Compound & Space group & Case & Theory & Remark & Result \\
\hline
Ta$_{5}$Ni$_{4}$P$_{4}$ & I4/m, tetragonal & - & r²SCAN & - & E$_{f}$ -0.8 eV atom⁻¹ \\
spiroffite (Mn$_{2}$Te$_{3}$O$_{8}$) & - & - & r2SCAN+rVV10 & - & G 26 GPa; Young's modulus of elasticity 67 GPa \\
zircon-type ScVO$_{4}$ & I4$_{1}$/amd, tetragonal & Ti$_{V}$ defect & the study of a defect (r2SCAN, along one configuration coordinate) & - & FWHM of the defect emission band at 300 K 0.58 eV; HR factor of the defect 12.3 \\
La$_{2}$SbI$_{2}$ & P-3m1, trigonal & - & vdW-DF3-opt2 & - & energy of exfoliation 13.75 meV/Å^2 \\
Pr4Ni3Zn & Pmm2 & - & r²SCAN & - & bulk elastic modulus 59 GPa \\
B2 TiCo & Pm-3m & (110) surface & r²SCAN & on (110), with the saddle 0.29 eV below the gas & energy barrier for dissociating gaseous NH$_{3}$ on the surface (r²SCAN) 0.00 eV \\
YCo2Si2 & I4/mmm & reaction: uptake_N2 & the RPA on a reaction (on r2SCAN's orbitals) & - & RPA energy release (−ΔE) for the N$_{2}$ uptake reaction 3.71 eV per molecule \\
Ti$_{3}$AlC$_{2}$ & P6$_{3}$/mmc, hexagonal & - & r²SCAN & - & magnetic moment 0.0 μB per atom \\
ScSbS3 & P21/m & - & HSE & - & calculated electronic band gap 1.5 eV \\
LiMn$_{6}$Ge$_{6}$ & P6/mmm, hexagonal & elements: metals & r²SCAN & - & ΔE for the lowest-energy site swap of two unlike atoms 0.91 eV \\
ThPtGa3 & I4mm & - & r²SCAN & - & crystallographic density D$_{x}$ 10.90 g/cc; formation energy with respect to competing phases -45 meV per atom; cohesive energy per atom 4.88 eV atom⁻¹; electronic DOS g(E$_{F}$) 0.23 per eV per atom \\
MnFe6Ge & P-6m2 & - & r²SCAN & - & volume per atom 12 Å³ per atom \\
Pd9GaSn2 & I4mm & interstitial P & r²SCAN & - & single-atom phosphorus binding energy in the host -0.50 eV; ΔV$_{rel}$(P_i) 32.7 Å^3; change in total magnetization of the cell upon insertion of one P atom 0.00 Bohr magnetons \\
AgCuIn$_{2}$Te$_{4}$ & I-4, tetragonal & - & HSE06+D3 & - & calculated direct gap E$_{g}$^dir 1.14 eV; bandgap calculated with spin–orbit coupling (SOC) 0.88 eV; crystallographic density D$_{x}$ 6.18 g/cc; formation energy with respect to competing phases 3 meV per atom \\
Be2TeSe & I-42d & - & an optimally tuned hybrid with spin-orbit coupling & - & calculated electronic band gap 3.3 eV \\
NaCaIrH$_{6}$ & F-43m, cubic & - & r²SCAN & - & magnetic moment 0.0 μB per atom \\
BaSr7Ti8O24 & Pm-3m & (100) surface & r²SCAN & - & specific surface energy 1.2 J/m2 \\
(201)-oriented V$_{6}$GaSn surface & Pm-3, cubic & - & r²SCAN & - & WF 4.0 eV \\
(110)-oriented CuTaO$_{3}$ surface & C2/m, monoclinic & - & r²SCAN & - & E$_{ads}$(H$_{2}$O) on a metal or metalloid ion -0.81 eV; E$_{ads}$(NH$_{3}$) on a metal or metalloid ion -1.11 eV; H$_{2}$O adsorption energy minus NH$_{3}$ adsorption energy on a metal/metalloid cation 0.29 eV \\
AgHg2GaS4 & Pmn21 & elements: metals & r2SCAN+rVV10 & - & ΔE for the lowest-energy site swap of two unlike atoms 0.19 eV \\
CuHg$_{2}$GaSe$_{4}$ & I-42m, tetragonal & - & GGA-PBEsol & - & E$_{f}$ -0.3 eV atom⁻¹ \\
Ti4GeN3 & P63/mmc & - & r²SCAN & - & G 141 GPa; Young's modulus of elasticity 350 GPa \\
BiSc$_{15}$Mo$_{8}$O$_{48}$ & Fmm2, orthorhombic & - & r2SCANh & - & volume per atom 12 Å³ per atom \\
Cs$_{2}$RbYF$_{6}$ & Fm-3m, cubic & - & an estimate of Ce³⁺'s light (r2SCAN+U ΔSCF and a learned potential's force constants) & - & estimated Ce³⁺ Stokes shift 0.39 eV; estimated FWHM of each of the two Ce³⁺ emission bands at 300 K 247 meV \\
ZrNb$_{5}$C$_{4}$ & C2/m, monoclinic & - & LDA & - & volume per atom 13 Å³ per atom \\
GaPb$_{2}$Sb & I-42d, tetragonal & - & GGA-PBEsol & - & G 14 GPa; Young's modulus of elasticity 38 GPa \\
Gd$_{2}$Hg & P6$_{3}$/mmc, hexagonal & - & r2SCAN+rVV10 & - & crystallographic density D$_{x}$ 10.44 g/cc; cohesive energy per atom 3.48 eV atom⁻¹; electronic DOS g(E$_{F}$) 0.733 per eV per atom \\
Ti3Sn7O20 & Cmmm & - & r2SCAN, for its lowest face & - & E$_{surf}$ 1.04 J/m2; E$_{vac}$ − E$_{VBM}$ for this surface 7.60 eV \\
Ni$_{6}$SiB$_{2}$ & Immm, orthorhombic & N$_{i}$ defect & r²SCAN & - & single-atom nitrogen binding energy in the host -2.09 eV; ΔV$_{rel}$(N_i) 7.9 Å^3; change in total magnetization of the cell upon insertion of one N atom 0.00 Bohr magnetons \\
LiRh$_{3}$ & Imm2, orthorhombic & - & r²SCAN & - & volume per atom 13 Å³ per atom \\
Ca2PdAg & P4/mmm & (110) surface & r²SCAN & - & specific surface energy 0.7 J/m2 \\
(310)-oriented Mg$_{2}$ZnSe$_{2}$S surface & Cmc2$_{1}$, orthorhombic & - & r2SCAN+rVV10 & - & specific surface energy 0.6 J/m2 \\